Calculated properties

CoNiH2 (P4/mmm); PET-OMat-S (machine-learned potential); energy of mixing from NiH and CoH in the Fm-3m structure: 34.35 meV/atom